First-principles data

According to r2SCAN, Zn substituting for Al in Sc5In2Al [Fmmm] (1 in 4) has an a of 6.252 Å, a b-axis lattice constant of 6.252 Å, a c lattice constant of 18.08 Å, a ⟨d⟩ from the doped site to its 12 NNs of 3.159 Å and a relative variation of the volume per atom of -0.309 %.